DFT results

## Li4SeO5 (C2/c), S substituting for Se, 1 in 4
r²SCAN results
calculated largest gap near E_F: 3.283 eV
calculated energy of the lowest unoccupied state relative to the highest occupied state: 3.283 eV

## C11b Cr₂Al (I4/mmm), scandium-for-aluminum substitution, 1 out of 9
HSE results
D(E) averaged from about 0.4 eV below to about 0.4 eV above E_F: 0.474 states/eV per atom

## LaPd₂SbP (Cmme)
r²SCAN results
D(E) averaged from about 0.4 eV below to about 0.4 eV above E_F: 0.360 states/eV per atom

## Cs₂InBiI₆ (Fm-3m)
GW (G0W0@r²SCAN) results
calculated bandgap energy: 1.2 eV

## Sr₃CaO₄ (Pm-3m), neutral oxygen vacancy (next to 2 Ca and 4 Sr), 32-atom supercell
HSE results
calculated largest gap near E_F: 3.184 eV
calculated energy of the lowest unoccupied state relative to the highest occupied state: 1.157 eV

## Nb₄ZnC₂P (P-6m2), gold-for-zinc substitution, 1 out of 4
r²SCAN+D3(BJ)-ATM results
substitutional energy: -0.2 eV

## (11-20)-oriented CuInSn surface (R-3m), film thickness 6.7 Å
vdW-DF-cx results
D(E) averaged from about 0.2 eV below to about 0.2 eV above E_F: 0.500 states/eV per atom

## Mg₃Ir₂RhIn₃ (P-62m)
HISS results
calculated bandgap energy: 0.0 eV

## (110)-oriented SrCuTaS₄ surface (P2₁/m), film thickness 9.2 Å
r²SCAN results
E_surf: 0.4 J/m^2

## InAl5Sb6 (Pm), neutral Sb vacancy (site 2 of 6), 24-atom cell
HSE results
calculated largest gap near E_F: 0.492 eV
calculated energy of the lowest unoccupied state relative to the highest occupied state: 0.000 eV

## Zr3PtNiAuZn3 (P3), Hf substituting for Zr, 1 in 9
GGA-PBEsol results
D(E) averaged from about 0.4 eV below to about 0.4 eV above E_F: 0.599 states/eV per atom

## (10-10)-oriented SrAl surface (P6₃/mmc), film thickness 11.6 Å
r²SCAN results
E_surf: 0.8 J/m^2

## Zr₂TaNbTe₈ (P-3m1), bismuth-for-tellurium substitution (site 1 of 4), 1 out of 24
rVV10 results
D(E) averaged from about 0.4 eV below to about 0.4 eV above E_F: 0.550 states/eV per atom

## Fe₂Co₃ (R-3m)
HSE results
net magnetization: 2.3 μ_B/atom

## TiSnSe₄ (C2/m), atomically thin sheet, 1 ML
HSE12 results
calculated bandgap energy: 0.0 eV

## Ta₅Mo₃ (I4mm), tungsten-for-tantalum substitution (site 1 of 4), 1 out of 20
PET-OMat-S (machine-learned potential) results
substitutional energy: 0.0 eV

## Sc2VPt9 (P4/mmm), neutral C interstitial, 24-atom cell
GGA-PBEsol results
D(E) averaged from about 0.4 eV below to about 0.4 eV above E_F: 0.616 states/eV per atom
spin polarization near E_F: 16.71 %
maximum spin magnetic moment on a single atom: 0.470 Bohr magnetons

## Ta₂CrS₆ (P-31m)
r²SCAN results
D(E) averaged from about 0.4 eV below to about 0.4 eV above E_F: 0.335 states/eV per atom
spin polarization near E_F: -45.15 %
maximum spin magnetic moment on a single atom: 2.693 Bohr magnetons

## Ra2ZrO4 (I4/mmm)
GGA-PBEsol results
bulk modulus B: 109 GPa

## LaYCu₄O₈ (I-4)
BLYP results
remark: doubtful: the run may have ended in a false, metastable or unconverged electronic or spin state
D(E) averaged from about 0.4 eV below to about 0.4 eV above E_F: 0.443 states/eV per atom
maximum spin magnetic moment on a single atom: 0.000 Bohr magnetons

## HfTiGaC (P-3m1), silicon-for-carbon substitution (next to 6 Ti), 1 out of 8
r²SCAN+D3(BJ)-ATM results
substitutional energy: 2.8 eV

## Cd3Zn2SeTe4 (R3m), (11-20) surface, 4.4 Å film
DFT-LDA results
calculated minimum direct energy gap: 1.938 eV

## Sc₃RhAu₂ (P4/mmm), neutral gold antisite on the rhodium site, 24-atom supercell
HSE results
D(E) averaged from about 0.4 eV below to about 0.4 eV above E_F: 0.473 states/eV per atom

## CaIr2O6 (P-31m), (10-11) surface, 13.2 Å film
GGA-PBEsol results
remark: doubtful
workfunction: 5.2 eV